DFT results

Ta3Co4Be7B in Fm-3m, cubic by r2SCAN => volumetric mass density 9.36 g/cm³, signed distance to the hull of all other phases (positive above) 43 meV per atom, atomisation energy per atom 5.35 eV per atom, total DOS at the Fermi energy 0.31 per eV per atom
Y4O5Se in P-3m1 by r2SCAN => volumetric mass density 5.57 g/cm³, signed distance to the hull of all other phases (positive above) 42 meV per atom, atomisation energy per atom 6.92 eV per atom
SrAl2Te4 in I422, tetragonal by r2SCAN+rVV10 => volumetric mass density 4.66 g/cm³, signed distance to the hull of all other phases (positive above) 13 meV per atom, atomisation energy per atom 3.75 eV per atom
claudetite (diarsenic trioxide) by r2SCAN+D4 => volumetric mass density 4.23 g/cm³, signed distance to the hull of all other phases (positive above) -124 meV per atom; vs lab value: density = 4020 kg/m³ (monoclinic (claudetite II))
Ba3In2O6 in R-3c by r2SCAN => volumetric mass density 6.67 g/cm³, signed distance to the hull of all other phases (positive above) -34 meV per atom, atomisation energy per atom 4.97 eV per atom
Na2CaAu3As3 in R-3c by r2SCAN => volumetric mass density 7.35 g/cm³, signed distance to the hull of all other phases (positive above) 48 meV per atom, atomisation energy per atom 3.14 eV per atom, total DOS at the Fermi energy 0.52 per eV per atom
V2MoO8 in P21/m, monoclinic by r2SCAN+U => volumetric mass density 3.70 g/cm³, signed distance to the hull of all other phases (positive above) 79 meV per atom, total DOS at the Fermi energy 0.07 per eV per atom
RhIr2S4 in C2/m, monoclinic by r2SCAN => volumetric mass density 9.08 g/cm³, signed distance to the hull of all other phases (positive above) 19 meV per atom, atomisation energy per atom 4.99 eV per atom, total DOS at the Fermi energy 0.20 per eV per atom
HfRu3Be2Al6 in P6/mmm by r2SCAN => volumetric mass density 6.63 g/cm³, signed distance to the hull of all other phases (positive above) 169 meV per atom, atomisation energy per atom 5.04 eV per atom, total DOS at the Fermi energy 0.44 per eV per atom
Li5Ba6Cu5MgGe4Si2S24 in P2, monoclinic by r2SCAN => volumetric mass density 3.60 g/cm³, signed distance to the hull of all other phases (positive above) 41 meV per atom, atomisation energy per atom 4.18 eV per atom
MgIn9 in P2/m, monoclinic by r2SCAN+rVV10 => volumetric mass density 6.93 g/cm³, atomisation energy per atom 2.60 eV per atom, total DOS at the Fermi energy 0.409 per eV per atom
K2NiF4-type Ca2GeO4 in I4/mmm by r2SCAN+rVV10 => volumetric mass density 4.46 g/cm³, signed distance to the hull of all other phases (positive above) 71 meV per atom, atomisation energy per atom 5.62 eV per atom; vs lab value: density = 4.42 g/cm³ (K2NiF4 type, 298 K, X-ray density, X-ray powder diffraction)
ScMgHfNb2Al5 in R-3m, rhombohedral by PBEsol => volumetric mass density 5.42 g/cm³, signed distance to the hull of all other phases (positive above) 53 meV per atom, total DOS at the Fermi energy 0.48 per eV per atom
LiLaGeS3 in Pnma, orthorhombic by r2SCAN+rVV10 => volumetric mass density 4.15 g/cm³, signed distance to the hull of all other phases (positive above) 99 meV per atom, atomisation energy per atom 4.70 eV per atom
Ba2NiIrO6 in P3m1 by r2SCAN+U => volumetric mass density 7.72 g/cm³, signed distance to the hull of all other phases (positive above) 30 meV per atom, total DOS at the Fermi energy 0.14 per eV per atom
CsLaIr4Ge4 in P4/nmm, tetragonal by r2SCAN => volumetric mass density 10.03 g/cm³, atomisation energy per atom 5.46 eV per atom, total DOS at the Fermi energy 0.389 per eV per atom
MgNi8In3N2 in P2/m, monoclinic by revTPSS => volumetric mass density 8.49 g/cm³, total DOS at the Fermi energy 0.38 per eV per atom
LiAl2SbTe2 in Cmc21 by r2SCAN+rVV10 => volumetric mass density 4.11 g/cm³, signed distance to the hull of all other phases (positive above) 11 meV per atom, atomisation energy per atom 3.44 eV per atom
TiP2O7 in Pa-3 by r2SCAN+U => volumetric mass density 2.73 g/cm³, signed distance to the hull of all other phases (positive above) 27 meV per atom; vs lab value: TiP2O7 (cubic, Pa-3): density = 3.106 g/cm³ (x-ray data)
VF4 (vanadium tetrafluoride) in C2/c, monoclinic by r2SCAN+U+rVV10 => volumetric mass density 3.22 g/cm³, signed distance to the hull of all other phases (positive above) 20 meV per atom; vs lab value: VF4 (P21/m): density = 3.15 g/cm³
Rb2Ba3GaTa3O13 in Cmcm by r2SCAN+rVV10 => volumetric mass density 7.47 g/cm³, atomisation energy per atom 6.40 eV per atom
La3ThO6I in Cmcm, orthorhombic by r2SCAN => volumetric mass density 6.24 g/cm³, atomisation energy per atom 6.89 eV per atom
YMoN2 in Pnma, orthorhombic by r2SCAN => volumetric mass density 7.36 g/cm³, signed distance to the hull of all other phases (positive above) -57 meV per atom, atomisation energy per atom 6.14 eV per atom, total DOS at the Fermi energy 0.08 per eV per atom
Sc3Ni6Si2 in Im-3m, cubic by r2SCAN => volumetric mass density 6.05 g/cm³, signed distance to the hull of all other phases (positive above) 15 meV per atom, atomisation energy per atom 5.17 eV per atom, total DOS at the Fermi energy 0.38 per eV per atom